Simulation summary

According to r2SCAN, MgNi₂RhC (space group P4/mmm) has a permittivity at 633 nm (ε1) of -1.1 and a permittivity at 633 nm (ε2) of 17.